Simulation summary

* gaseous AsH2(hmds), name: (bis(trimethylsilyl)amino)arsine: r2SCAN-D4//ωB97X-D3(BJ) (remark: not checked against measurements) vertical ionization energy 8.14 eV, adiabatic ionization energy 7.50 eV, adiabatic electron affinity (the anion is in loosely held pieces) 0.31 eV, anion vertical detachment energy (the anion is in loosely held pieces) 2.10 eV
* ordinary-density a-SiO2 constructed with a bond-switching algorithm, one Xe atom, most favorable site in one cell, center to nearest glass atom 2.8 Å before insertion, shortest contact after insertion 3.04 Å for Xe–O: r2SCAN+rVV10 (remark: not checked against measurements; the glass is a bond-switching model) solution energy (from the free gas, negative if bound) 0.04 eV, zero-point correction to the solution energy 0.01 eV
* InGaZnO4 in P2/m, monoclinic, Mg–N defect pair (Mg_Zn–N_O), with an ordered cation distribution, O site with local environment 2 Ga + 2 Zn, mean neighbour distance 1.99 Å, net spin moment 2 μB when the charge is +3 and 1 μB when it is +2, in a metastable geometry when it is +3: DFT-HSE06 (remark: one charge is never the lowest (negative U); the pair isn't bound at some charges; such energies were too low in their lab check) vertical emission energy if radiative (electron capture at charge +3) 0.70 eV, vertical photoionization energy (hole release from charge +3) 2.32 eV
* Al(CH3CH(CH2)CH3)Cl2* → AlCl2* + CH3CH(CH2)CH3* over the Al/Ru-terminated RuAl (110) surface: optB88-vdW//rev-vdW-DF2 (remark: this method puts whole depositions too far uphill) reaction energy (each species adsorbed separately) 0.28 eV
* the aqueous cleavage of the Si-O bond of Si(CF3)(OH)2-OSiH3 (a cluster model of a low-k film or a silane's monolayer) by water (helped by H3PO4), 3 further explicit waters, etchant at 1 mol/L, an alternative to the lowest path found, associative path: LC-ωPBE-D3(BJ)/SMD//B3LYP-D4 (remark: this method missed its lab check) Gibbs energy barrier at 25 °C (largest rise from the reactants or any minimum reached first) 52.3 kJ/mol
* aqueous hydrolysis of the Si–N bond in the silicon nitride cluster model Si(NH2)3–N(SiH3)2, assisted by acetic acid, 3 additional explicit water molecules, 1 M etchant, associative mechanism: ωB97M-V/C-PCM//B3LYP-D4 (remark: this method missed its lab check) Gibbs energy of the product complex relative to the separated reactants (25 °C) -67.2 kJ/mol
* amorphous In-Ga-Zn oxide (In:Ga:Zn = 1:4:1), O atom (bonded to 1 In and 2 Ga; to 1 In and 3 Ga without the defect; 2.86 Å from the defect) at an O vacancy holding one H (charge +1; as H on metal; the missing O was bonded to 1 In, 1 Ga and 1 Zn; nearest metals Ga at 1.9 Å, In at 2.2 Å, Zn at 2.2 Å, Ga at 3.4 Å and Ga at 3.6 Å): LAK on r2SCAN geometries (remark: such values missed their lab check; a learned potential made the glass) quadrupole coupling C_Q of ¹⁷O 3.15 MHz
* gold at the coincidence-lattice interface between Mo(110) and bcc Ta(110), most favourable solute site, one atom per 0.63 nm² of interface, 9:8 surface-cell matching, twisted by 19.5°, Ta lattice strained 1.1% and 1.1%: DFT-r2SCAN (remark: an idealized interface, with no sites tried inside the Ta; an atom of the conductor has entered the other material) shortest Au-Ta distance from the solute 2.70 Å, shortest Au-Mo distance from the solute 2.75 Å, Bader charge of the Au solute -1.52 e, Voronoi volume of the Au solute 17.0 Å³
* bare Rh(111), ordered monolayer of the carboxylic acid C7H6O2 (R-COOH → RCOO* + ½ H2, R = phenyl), 4.6 molecules per nm², 2 per cell: rev-vdW-DF2 (remark: not checked against measurements) reaction energy per molecule (from the uncoated surface and the gas, negative if favourable) -1.18 eV, reaction energy per area (from the uncoated surface and the gas, negative if favourable) -5.4 eV/nm², work function of the uncoated surface 5.46 eV
* ordered Hf0.5Zr0.5O2 in Cmmm, orthorhombic, substitutional Se on the O site, at the 4j Wyckoff position with 2 Hf and 1 Zr nearest neighbors at an average distance of 2.10 Å: DFT-HSE06 distance from the Se atom to its nearest neighbour, O (charge +6) 1.66 Å, displacement of the Se atom from the lattice site (charge +6) 1.74 Å, distance from the Se atom to its nearest neighbour, O (charge +4) 1.74 Å, displacement of the Se atom from the lattice site (charge +4) 1.67 Å, distance from the Se atom to its nearest neighbour, Zr (charge 0) 2.50 Å, displacement of the Se atom from the lattice site (charge 0) 0.70 Å
* amorphous In-Ga oxide (In:Ga = 1:1), Ga atom (bonded to 4 O at 1.83 to 1.88 Å) (the lower in coupling of 2 such), defect-free, quenched sample 6: DFT-r2SCAN (remark: such values missed their lab check; a learned potential made the glass) quadrupole coupling C_Q of ⁷¹Ga 22.0 MHz, field-gradient asymmetry η 0.40
* a-InZnO (In:Zn = 1:2), O atom (bonded to 4 Zn; 3.42 Å from the defect) at interstitial H (charge +1; as a hydroxyl; nearest metals Zn at 2.3 Å, Zn at 2.4 Å, Zn at 2.5 Å, In at 2.6 Å and Zn at 2.7 Å): DFT-r2SCAN (remark: not checked against measurements; a learned potential made the glass; includes a lasting rearrangement of the glass; without the cell's charged background, about 0.2 eV higher per unit of positive charge; with the core hole its sign may differ) initial-state O 1s binding-energy shift (relative to its element's mean in the defect-free film) 0.35 eV, initial-state O 1s binding-energy shift (relative to the same atom without the defect) 0.05 eV